Simulation summary

trigonal IrCo4Pt (P-3m1), (10-10) surface, 4.5 Å film | DFT (r2SCAN) | near-Fermi-level density of states (DOS, window half-width ≈ 0.2 eV): 0.856 states/eV per atom | electron spin polarization in an energy window around EF: -51.54 % | maximum atom-resolved spin moment: 2.168 μB
Cr2Rh3 (I4/mmm), (001) surface, 9.1 Å film | hybrid DFT (HSE06) | near-Fermi-level density of states (DOS, window half-width ≈ 0.2 eV): 0.650 states/eV per atom
tetragonal V3Cr2Ru (P4/mmm), (101) surface, 8.3 Å film | DFT (LDA) | near-Fermi-level density of states (DOS, window half-width ≈ 0.2 eV): 0.900 states/eV per atom
hexagonal CaLaPd4Ga2 (P-6m2) | TM | near-Fermi-level density of states (DOS, window half-width ≈ 0.2 eV): 0.525 states/eV per atom
monoclinic AgCu9 (C2/m), (100) surface, 8.1 Å film | hybrid DFT (HSE06) (remark: doubtful) | near-Fermi-level density of states (DOS, window half-width ≈ 0.2 eV): 0.288 states/eV per atom
tetragonal Pd3ZnIn2 (P4/mmm), (101) surface, 12.0 Å film | WC | near-Fermi-level density of states (DOS, window half-width ≈ 0.2 eV): 0.392 states/eV per atom
δ′-Ti2N, (101) surface, 7.4 Å film | DFT-PBEsol | near-Fermi-level density of states (DOS, window half-width ≈ 0.2 eV): 0.956 states/eV per atom
Ru4Ni3, (100) surface slab, about 8 Å thick ({221} on the underlying cubic axes), with Rh for the outermost Ru | DFT (r2SCAN) | near-Fermi-level density of states (DOS, window half-width ≈ 0.2 eV): 1.406 states/eV per atom
θ-TaN (P-6m2), (11-20) surface, 5.9 Å film | r²SCAN+rVV10 | near-Fermi-level density of states (DOS, window half-width ≈ 0.2 eV): 0.540 states/eV per atom
NiCuTe (F-43m), (110) surface, 8.2 Å film | hybrid DFT (HSE06) | near-Fermi-level density of states (DOS, window half-width ≈ 0.2 eV): 0.300 states/eV per atom
tetragonal Ta2NbGa2 (P4/mbm) | DFT-PBEsol | near-Fermi-level density of states (DOS, window half-width ≈ 0.2 eV): 0.344 states/eV per atom | polycrystalline shear modulus in the Voigt-Reuss-Hill approximation: 115.5 GPa | VRH Young's modulus: 289.2 GPa | C11: 333.0 GPa | C12: 126.3 GPa | C13: 134.5 GPa
YMn2GeSi, (100) surface slab, about 8 Å thick | DFT-PBEsol | near-Fermi-level density of states (DOS, window half-width ≈ 0.2 eV): 0.667 states/eV per atom | electron spin polarization in an energy window around EF: -16.47 % | maximum atom-resolved spin moment: 2.724 μB
tetragonal Pt8Ga (I4/mmm), (100) surface, 8.3 Å film | hybrid DFT (HSE06) | near-Fermi-level density of states (DOS, window half-width ≈ 0.2 eV): 0.750 states/eV per atom
MnS2 (P-3m1), sheet, 1 layer | DFT (LDA) | near-Fermi-level density of states (DOS, window half-width ≈ 0.2 eV): 0.510 states/eV per atom | electron spin polarization in an energy window around EF: -24.33 % | maximum atom-resolved spin moment: 2.327 μB | E_MCA (positive: easy axis, negative: easy plane): -0.081 meV per atom | MCA energy per film area (positive: easy axis, negative: easy plane): -0.458 mJ/m² | orbital magnetic moment μL of the most magnetic species: -0.005 μB
Ti5Ta (P-62m), (10-10) surface, 4.3 Å film | DFT-PBEsol | near-Fermi-level density of states (DOS, window half-width ≈ 0.2 eV): 2.258 states/eV per atom
Zr2TiN2 (C2/m), (010) surface, 9.2 Å film | DFT (r2SCAN) | near-Fermi-level density of states (DOS, window half-width ≈ 0.2 eV): 0.455 states/eV per atom
tetragonal LaCoBN (P4/nmm), (100) surface, 5.5 Å film | DFT-PBEsol | near-Fermi-level density of states (DOS, window half-width ≈ 0.2 eV): 0.514 states/eV per atom
orthorhombic Ge3C2 (Imm2) | r²SCAN+SOC | near-Fermi-level density of states (DOS, window half-width ≈ 0.2 eV): 0.049 states/eV per atom
Mo2CoB2, (100) surface slab, about 11 Å thick, with Ni for the outermost Co | DFT (r2SCAN) | near-Fermi-level density of states (DOS, window half-width ≈ 0.2 eV): 0.610 states/eV per atom
Sc4Au3Sn (R-3m), (10-10) surface, 6.9 Å film | DFT (r2SCAN) | near-Fermi-level density of states (DOS, window half-width ≈ 0.2 eV): 0.779 states/eV per atom
orthorhombic AuAl (Pnma), (010) surface, 5.3 Å film | DFT (r2SCAN) | near-Fermi-level density of states (DOS, window half-width ≈ 0.2 eV): 0.280 states/eV per atom
orthorhombic Mg2Y3Au3Zn (Amm2) | BEEF-vdW | near-Fermi-level density of states (DOS, window half-width ≈ 0.2 eV): 0.729 states/eV per atom
FeB-type ZrGe | HISS+SOC | near-Fermi-level density of states (DOS, window half-width ≈ 0.2 eV): 0.162 states/eV per atom
orthorhombic ScCoH3 (Cmcm) | DFT (LDA) | near-Fermi-level density of states (DOS, window half-width ≈ 0.2 eV): 0.233 states/eV per atom
VPd, (001) surface slab, about 12 Å thick, with Ag for the outermost Pd | DFT (LDA) (remark: doubtful) | near-Fermi-level density of states (DOS, window half-width ≈ 0.2 eV): 1.206 states/eV per atom
orthorhombic RhPtGe2 (Pmn2_1), (010) surface, 5.5 Å film | hybrid DFT (HSE06) | near-Fermi-level density of states (DOS, window half-width ≈ 0.2 eV): 0.428 states/eV per atom
Mn2Bi3 (R-3c), (10-11) surface, 8.5 Å film | hybrid DFT (HSE06) | near-Fermi-level density of states (DOS, window half-width ≈ 0.2 eV): 0.303 states/eV per atom | electron spin polarization in an energy window around EF: 20.46 % | maximum atom-resolved spin moment: 4.533 μB
cubic Pd2AgSn (Fm-3m), (110) surface, 4.5 Å film | DFT-PBEsol | near-Fermi-level density of states (DOS, window half-width ≈ 0.2 eV): 0.446 states/eV per atom
Sc2AsSe (R-3m) | r²SCAN+SOC | near-Fermi-level density of states (DOS, window half-width ≈ 0.2 eV): 0.416 states/eV per atom | mean Fermi velocity ⟨vF⟩: 5.604 10⁵ m/s
ScVSb, (001) surface slab, about 13 Å thick (on the ordered crystal's own axes) | DFT (r2SCAN) | near-Fermi-level density of states (DOS, window half-width ≈ 0.2 eV): 0.719 states/eV per atom
VPd3Cu2 (P4/mmm), (110) surface, 11.6 Å film | r²SCAN+SOC | near-Fermi-level density of states (DOS, window half-width ≈ 0.2 eV): 0.782 states/eV per atom
rhombohedral Ag4In (R-3m), (10-11) surface, 5.1 Å film | r²SCAN+D3(BJ) | near-Fermi-level density of states (DOS, window half-width ≈ 0.2 eV): 0.299 states/eV per atom